crystal & case & theory & remark & result \\
\hline
isolated slab of 6 cation layers cleaved from bulk rutile GeO2 (P42/mnm) along the (101) plane & in-plane lattice: relaxed, reference area: as cut, surfaces: bare & r2SCAN+rVV10 & not checked against measurements & distance between cation planes 1 and 2, counting inward from the surface (average of top and bottom faces) 2.383 angstrom; distance between cation planes 2 and 3, counting inward from the surface (average of top and bottom faces) 2.440 angstrom; distance between cation planes 3 and 4, counting inward from the surface (average of top and bottom faces) 2.419 angstrom \\
free-standing Hf0.5Zr0.5O2 slab (parent phase: monoclinic P21/c, orientation: (011), cation layers: 8) & layered Hf/Zr ordering, 3 adsorbed HCl per face, 38 Å² surface cell & r2SCAN+rVV10 & not checked against measurements; some molecules are loosely bound and turn easily; sensitive to the arrangement of H & vertical distance from cation layer 1 to cation layer 2, counted from the face where the vacuum level is higher 1.546 angstrom; vertical distance from cation layer 2 to cation layer 3, counted from the face where the vacuum level is higher 2.125 angstrom; vertical distance from cation layer 3 to cation layer 4, counted from the face where the vacuum level is higher 1.565 angstrom; vertical distance from cation layer 4 to cation layer 5, counted from the face where the vacuum level is higher 2.137 angstrom; vertical distance from cation layer 5 to cation layer 6, counted from the face where the vacuum level is higher 1.580 angstrom; vertical distance from cation layer 6 to cation layer 7, counted from the face where the vacuum level is higher 2.091 angstrom \\
a free-standing (010) film of 10 cation layers cut from β (C2/m) Ga2O3 & indexed on a 12.2 × 3.0 × 5.8 Å cell, with 3 × (O added as a peroxide) on each face per 69 Å² cell & r2SCAN+rVV10 & not checked against measurements & distance between cation planes 1 and 2, counting inward from the surface (average of top and bottom faces) 1.572 angstrom; distance between cation planes 2 and 3, counting inward from the surface (average of top and bottom faces) 1.514 angstrom; distance between cation planes 3 and 4, counting inward from the surface (average of top and bottom faces) 1.534 angstrom; distance between cation planes 4 and 5, counting inward from the surface (average of top and bottom faces) 1.520 angstrom; distance between cation planes 5 and 6, counting inward from the surface (average of top and bottom faces) 1.522 angstrom \\
isolated GaN(110) slab of 9 cation planes built from the B1 (Fm-3m) phase & bare surfaces & r2SCAN+rVV10 & not checked against measurements; it may have no barrier to the lower form; only metastable & distance between cation planes 1 and 2, counting inward from the surface (average of top and bottom faces) 1.298 angstrom; distance between cation planes 2 and 3, counting inward from the surface (average of top and bottom faces) 1.631 angstrom; distance between cation planes 3 and 4, counting inward from the surface (average of top and bottom faces) 1.437 angstrom; distance between cation planes 4 and 5, counting inward from the surface (average of top and bottom faces) 1.507 angstrom \\
isolated slab of 6 cation layers cleaved from bulk rutile TiO2 (P42/mnm) along the (101) plane & 2×1 supercell, on each face 1 × (3 O → 2 N) per 50 Å² & r2SCAN+rVV10 & not checked against measurements & distance between cation planes 1 and 2, counting inward from the surface (average of top and bottom faces) 2.391 angstrom; distance between cation planes 2 and 3, counting inward from the surface (average of top and bottom faces) 2.428 angstrom; distance between cation planes 3 and 4, counting inward from the surface (average of top and bottom faces) 2.534 angstrom \\